Computed values

Q: What does HSE give for La3AgSnS7 (P6_3)?
A: The ΔE_f is -1.69 eV per atom.

Task: estimate the r²SCAN result for NaMoF4 (I4_1md).
Answer: maximum on-site magnetic moment 1.61 Bohr magnetons, magnetization 0.00 T and magnetic energy difference ΔE = E_other − E_FM (lowest-energy other order) -16 meV per magnetic atom

Task: estimate the GGA-PBE result for CaLa2TiO6 (P2_1/c).
Answer: magnetization M 0.00 μB/atom

Q: What does r2SCAN+U+rVV10 give for Ba2CoO3I (Pmc21)?
A: The maximum on-site magnetic moment is 2.74 Bohr magnetons, the magnetization is 0.00 T and the magnetic energy difference ΔE = E_other − E_FM (lowest-energy other order) is -17 meV per magnetic atom.

Task: estimate the PBEsol+DMFT at 600 K with a fixed double counting result for CoNi5Cu (Cm) (double counting: fixed, kelvin: 600).
Answer: smaller of the magnetic-ion shares of the valence and conduction band edge states in DMFT, taken as 0 when no gap exists or a wide band sets it 0.0 %

Q: What does r2SCAN+rVV10 give for UO2F (P2_1/m)?
A: The maximum on-site magnetic moment is 0.85 Bohr magnetons and the magnetization is 0.00 T.

Q: What does r²SCAN give for LiTi3O5 (Cm)?
A: The ΔE_f is -3.01 eV per atom.

Q: What does GGA-PBE give for Mg2NF (I41/amd)?
A: The computed smallest valence-to-conduction band separation at the same k-point is 2.23 eV.

Task: estimate the GGA-PBE result for SrGaGeH (P3m1).
Answer: cell volume per atom 19.6 Å^3/atom

Task: estimate the HSE result for LiSrAlF6 (P-31c).
Answer: cell volume per atom 12.8 Å^3/atom

Task: estimate the rev-vdW-DF2 result for Au2ICl (I4_1md).
Answer: ρ 7.82 g/cm³ and formation energy ΔE_cp relative to the most competing phases 26 meV per atom

Q: What does HSEsol give for delafossite AgTaN2?
A: The ΔE_f is -0.57 eV per atom.